Calculated properties

With r2SCAN+rVV10, we obtain for a free-standing (001) film of 6 cation layers cut from monoclinic (P21/c) HfO2 (2×1 cell, bare, doped with 1 Ce for Hf per 53 Å² cell, dopants in the second cation layer) (remark: this method missed its lab check) a segregation energy of cerium relative to the middle of the film, negative if favourable of -0.146 eV per Ce.